Compound  System  Method  Remark  Co 2p3/2 binding energy shift relative to the substrate peak [eV]  Co 2p3/2 BE shift from the substrate line (initial-state part only) [eV]  Core-hole screening contribution to the Co 2p3/2 BE shift relative to the substrate signal [eV]
bare Co(0001) slab  surface Co atom (bonded to 9 Co, and to F of the adsorbate; level with the adsorbate-free surface's top heavy atom; one of 6 alike) beside reacted SF4 (split into F2S (on Co) and 2 × F (on Co)), coverage = 1.19/nm2  r2SCAN ΔSCF on r2SCAN+rVV10 geometries  its lab check passed, but had no case like this; other products may be lower; about the mean of a spin-split line  -0.05  -0.11  0.06